{"compound": "Mg5PrY2 intermetallic", "space_group": "I4/mmm", "method": "PBEsol", "cell parameter a [Å]": 5.267, "c lattice constant [Å]": 14.82, "mass density [g/cc]": 3.557, "average distance from each atom to its closest neighbor [Å]": 3.178}
{"compound": "C8H4Cr2S8P2", "space_group": "Cmce", "method": "r²SCAN0", "theoretical bandgap [eV]": 2.83}
{"compound": "Y3TiCo8 intermetallic", "space_group": "R3m", "method": "PBEsol", "density of states within about 0.4 eV of the Fermi energy [states/eV per atom]": 1.272, "spin polarization near E_F [%]": -41.00, "largest local spin magnetic moment μ_spin [μB]": 1.001}
{"compound": "Pt5Cu intermetallic", "space_group": "Cmmm", "method": "PBEsol", "optical reflectance for 589 nm light [%]": 72.42, "index of refraction n for 589 nm light": 2.048, "k (589 nm)": 4.518, "index of refraction n for 193 nm light": 1.428, "k (193 nm)": 1.271}